Q: What does r²SCAN give for a Zn atom (bonded to 4 O at 1.83 to 2.07 Å) in amorphous indium zinc oxide with an atomic In:Zn ratio of 1:2 (non-defective cell, melt-quench realization 6) (remark: such values missed their lab check; a learned potential made the glass)?
A: The QCC C_Q for Zn-67 is -28.3 MHz and the quadrupolar asymmetry is 0.63.

Task: estimate the r²SCAN result for a Zn atom (bonded to 4 O; 3.40 Å from the defect) at an O vacancy with one H 3.4 Å away (charge -1; as H on metal; the missing O was bonded to 1 Ga and 3 Zn; the metals nearest to the vacant site are Zn at 1.5 Å, Ga at 1.6 Å, Zn at 2.8 Å, Zn at 3.3 Å and Zn at 3.4 Å) in amorphous 1:1:2 indium-gallium-zinc oxide (remark: such values missed their lab check; a learned potential made the glass; metals trap two of the electrons, and in HSE06 such forms are almost never as stable as charge +1).
Answer: QCC C_Q for Zn-67 34.4 MHz and quadrupolar asymmetry 0.59

Task: estimate the HSE06 on r²SCAN geometries result for a Zn atom (with a share of the trapped electrons; neighbours O at 1.91 and 1.91 Å; nearest metal Ga at 2.45 Å; 1.52 Å from the defect) at an O vacancy (charge 0; the missing O was bonded to 1 Ga and 3 Zn; nearest metals Zn at 1.5 Å, Ga at 1.6 Å, Zn at 2.0 Å, Zn at 2.7 Å and Zn at 3.5 Å) in amorphous 1:3:6 indium-gallium-zinc oxide (remark: such values missed their lab check; a learned potential made the glass).
Answer: QCC C_Q for Zn-67 51.1 MHz and quadrupolar asymmetry 0.33

Q: What does LAK on r²SCAN geometries give for a Zn atom (bonded to 3 O; to 4 O without the defect; 2.65 Å from the defect) at an O vacancy holding one H (charge +1; as H on metal; the missing O was bonded to 2 In and 2 Zn; nearest metals Zn at 1.8 Å, In at 2.0 Å, In at 2.5 Å, Zn at 2.7 Å and In at 3.5 Å) in amorphous 2:1:3 indium-gallium-zinc oxide (remark: such values missed their lab check; a learned potential made the glass)?
A: The QCC C_Q for Zn-67 is 51.5 MHz.

Task: estimate the HSE06 on r²SCAN geometries result for a Zn atom (with a share of the trapped electrons; neighbours O at 1.99, 2.06 and 2.12 Å; nearest metal Zn at 2.38 Å; 4.31 Å from the defect) at interstitial H (charge -1; as a hydroxyl; nearest metals Ga at 2.4 Å, Zn at 2.6 Å, Zn at 2.7 Å, Zn at 3.1 Å and Ga at 3.2 Å) in amorphous gallium zinc oxide with an atomic Ga:Zn ratio of 2:1 (remark: such values missed their lab check; a learned potential made the glass; metals trap two of the electrons).
Answer: QCC C_Q for Zn-67 -14.8 MHz and quadrupolar asymmetry 0.27

Q: What does r²SCAN give for a Zn atom (bonded to 5 O; 2.80 Å from the defect) at an O vacancy with one H 2.1 Å away (charge -1; as H on metal; the missing O was bonded to 1 Ga and 2 Zn; the metals nearest to the vacant site are Ga at 1.4 Å, Zn at 1.7 Å, Zn at 1.7 Å, Zn at 2.9 Å and Ga at 3.2 Å) in amorphous gallium zinc oxide with an atomic Ga:Zn ratio of 1:5 (remark: such values missed their lab check; a learned potential made the glass; metals trap two of the electrons, and in HSE06 such forms are almost never as stable as charge +1)?
A: The QCC C_Q for Zn-67 is 20.0 MHz and the quadrupolar asymmetry is 0.36.

Task: estimate the LAK on r²SCAN geometries result for a Zn atom (bonded to 3 O; to 4 O without the defect; 2.20 Å from the defect) at an O vacancy (charge 0; the missing O was bonded to 1 Ga and 2 Zn; nearest metals Zn at 1.3 Å, Ga at 1.6 Å, Zn at 2.2 Å, Zn at 3.4 Å and Ga at 3.4 Å) in amorphous Ga-Zn oxide (Ga:Zn = 1:2) (remark: such values missed their lab check; a learned potential made the glass).
Answer: QCC C_Q for Zn-67 46.0 MHz

Task: estimate the HSE06 on r²SCAN geometries result for a Zn atom (bonded to 4 O at 1.88 to 2.06 Å) in amorphous 5:1:6 indium-gallium-zinc oxide (non-defective cell, melt-quench realization 5) (remark: such values missed their lab check; a learned potential made the glass).
Answer: QCC C_Q for Zn-67 -27.2 MHz

Q: What does LAK on r²SCAN geometries give for a Zn atom (bonded to 3 O; to 4 O without the defect; 2.29 Å from the defect) at an O vacancy (charge 0; the missing O was bonded to 1 Ga and 3 Zn; nearest metals Zn at 1.2 Å, Ga at 1.9 Å, Zn at 2.3 Å, Zn at 2.6 Å and Zn at 3.6 Å) in amorphous 2:1:2 indium-gallium-zinc oxide (remark: such values missed their lab check; a learned potential made the glass)?
A: The QCC C_Q for Zn-67 is 40.1 MHz.

Q: What does HSE06 on r²SCAN geometries give for a Zn atom (bonded to 4 O; 3.79 Å from the defect) at an O vacancy (charge +2; the missing O was bonded to 4 Zn; nearest metals Zn at 2.2 Å, Zn at 2.4 Å, Zn at 2.5 Å, Zn at 2.8 Å and Zn at 3.5 Å) in amorphous indium zinc oxide with an atomic In:Zn ratio of 1:3 (remark: such values missed their lab check; a learned potential made the glass)?
A: The QCC C_Q for Zn-67 is 24.7 MHz.

Task: estimate the HSE06 on r²SCAN geometries result for a Zn atom (neighbours O at 1.92, 1.93, 1.99 and 2.11 Å; nearest metal Zn at 2.91 Å; 2.34 Å from the defect) at interstitial H (charge +1; as a hydroxyl; nearest metals Zn at 2.3 Å, Ga at 2.6 Å, Ga at 2.7 Å, In at 2.9 Å and Zn at 2.9 Å) in amorphous 1:1:4 indium-gallium-zinc oxide (remark: such values missed their lab check; a learned potential made the glass).
Answer: QCC C_Q for Zn-67 24.5 MHz and quadrupolar asymmetry 0.56

Task: estimate the HSE06 on r²SCAN geometries result for a Zn atom (bonded to 3 O; to 4 O without the defect; 3.75 Å from the defect) at interstitial H (charge -1; as H on metal; nearest metals In at 1.8 Å, In at 2.2 Å, Zn at 2.4 Å, Ga at 3.1 Å and Ga at 3.3 Å) in InGaZnO4 (amorphous) (remark: such values missed their lab check; a learned potential made the glass; usually not the lowest form at this charge; includes a lasting rearrangement of the glass).
Answer: QCC C_Q for Zn-67 56.6 MHz

Q: What does LAK on r²SCAN geometries give for a Zn atom (bonded to 4 O; 3.99 Å from the defect) at interstitial H (charge -1; as H on metal; nearest metals Zn at 1.6 Å, In at 1.9 Å, Zn at 2.2 Å, Zn at 3.1 Å and In at 3.2 Å) in amorphous indium zinc oxide with an atomic In:Zn ratio of 1:5 (remark: such values missed their lab check; a learned potential made the glass; usually not the lowest form at this charge; includes a lasting rearrangement of the glass)?
A: The QCC C_Q for Zn-67 is 23.6 MHz.

Task: estimate the HSE06 on r²SCAN geometries result for a Zn atom (bonded to 5 O; 2.21 Å from the defect) at an O vacancy (charge +2; the missing O was bonded to 2 In and 2 Zn; nearest metals Zn at 2.2 Å, In at 2.5 Å, Zn at 2.6 Å, In at 2.7 Å and Zn at 3.6 Å) in amorphous 3:1:1 indium-gallium-zinc oxide (remark: such values missed their lab check; a learned potential made the glass).
Answer: QCC C_Q for Zn-67 33.1 MHz

Q: What does r²SCAN give for a Zn atom (bonded to 4 O at 1.92 to 2.07 Å) in amorphous indium zinc oxide with an atomic In:Zn ratio of 5:1 (non-defective cell, melt-quench realization 6) (remark: such values missed their lab check; a learned potential made the glass)?
A: The QCC C_Q for Zn-67 is -22.7 MHz and the quadrupolar asymmetry is 0.57.

Q: What does r²SCAN give for a Zn atom (bonded to 4 O; 3.58 Å from the defect) at an O vacancy holding one H (charge -1; as H on metal; the missing O was bonded to 2 In, 1 Ga and 1 Zn; nearest metals Ga at 1.8 Å, In at 2.1 Å, In at 2.2 Å, Zn at 2.2 Å and In at 3.5 Å) in amorphous 5:1:3 indium-gallium-zinc oxide (remark: such values missed their lab check; a learned potential made the glass; it may ionize in a larger cell; metals trap two of the electrons, and in HSE06 such forms are almost never as stable as charge +1; the sign means little, as η is near 1)?
A: The QCC C_Q for Zn-67 is -23.1 MHz and the quadrupolar asymmetry is 0.98.